Compound & Space group & Case & Functional & Work function φ [eV] \\
\hline
Ga$_{5}$Al$_{7}$ & C2/m & (100)-oriented surface, 19.7 Å film & hybrid DFT (HSE06) & 4.21 \\
NbWSi2C4 & P3m1 & (11-20) surface, 7.8 Å film & DFT (r2SCAN) & 4.18 \\
Zr$_{6}$PdTe$_{2}$ & P$\bar{6}$2m & (10$\bar{1}$0)-oriented surface, 13.3 Å film & HISS & 3.80 \\
IrPdGe$_{2}$ & Pmn2$_{1}$ & (100)-oriented surface, 3.6 Å film & DFT (LDA) & 4.89 \\
Au$_{2}$Cu$_{3}$Al$_{2}$ & - & (001)-cut slab, about 13 Å thick (on the ordered crystal's own axes), with In for the outermost Al & DFT (r2SCAN) & 4.27 \\
Sc$_{2}$S & P6$_{3}$/mmc & (10$\bar{1}$0)-oriented surface, 14.8 Å film & hybrid DFT (HSE06) & 2.78 \\
Mn$_{2}$ZnO$_{6}$ & P$\bar{3}$1m & (10$\bar{1}$1)-oriented surface, 11.9 Å film & DFT (r2SCAN) & 6.91 \\
HfZr$_{2}$Rh$_{2}$NiAl$_{3}$ & Amm2 & (010)-oriented surface, 18.2 Å film & DFT-PBEsol & 3.89 \\